We ran HSE06 on wolframite-type GaTaO4 ((001) biaxial strain, ε = +2.4%) and found that its volume is 10.9 Å³ per atom. We ran SevenNet-l3i5 (machine-learned potential) on ordered Mg0.8Zn0.2Se in R3m, No. 160 (under uniaxial strain of +3% in the [1-100] direction) and found that its volume is 26.6 Å³ per atom.